## reaction Rh(C2H4)2(acac)* → Rh(C2H4)2* + acac* on Rh(111) precovered with 7.6 CO per nm², 1.57 nm² cell, acac: acetylacetonate
harmonic transition-state theory on rev-vdW-DF2 results
remark: this method missed its lab check on clean surfaces' barriers; the barrier may be far too high, as the path may not begin at the reactant's lowest pose; DFT didn't follow the whole path; may be too fast, as any rise to the separated fragments isn't counted
log10 of the forward rate constant in s⁻¹ (200 °C): 2.3
log10 of the forward rate constant in s⁻¹ (300 °C): 4.4
log10 of the forward rate constant in s⁻¹ (400 °C): 5.9
log10 of the reaction probability per collision from the gas (300 °C, if the layer doesn't block it): -1.3

## CH₃OH* → CH₃* + OH* on Mo(321) precovered with 7.2 Cl atoms/nm², 1.11 nm² cell
harmonic transition-state theory on rev-vdW-DF2 results
remark: this method missed its lab check on clean surfaces' barriers
log10 of the forward rate constant in s⁻¹ (200 °C): 4.4
log10 of the forward rate constant in s⁻¹ (300 °C): 6.1
log10 of the forward rate constant in s⁻¹ (400 °C): 7.3
log10 of the backward rate constant in s⁻¹ (300 °C, per site at unit coverages): -7.5